First-principles data

* tantalum diselenide, nanosheet: PBEsol (remark: doubtful) N(E) within ~0.4 eV of E_F 0.645 states/eV per atom
* In2SeS, Sb-on-Se substitution in a sheet, x_Sb = 11.1%: PBEsol (remark: doubtful) work function Φ 5.5 eV